Computed values

[DFT-PBEsol] InGa3N2As2 (P3m1): lattice parameter along the a axis = 3.632 Å, unit cell dimension c = 12.32 Å, density ρ = 5.920 g/cm^3, avg. NN distance r_NN = 2.162 Å, shortest interatomic distance = 1.946 Å